Crystal; Space group; Method; Reflectance trough wavelength [nm]; Reflectance R(λ_dip) [%]
Ho2OsGe2 (holmium osmium germanide); C2/m, no. 12; r2SCAN; 480; 41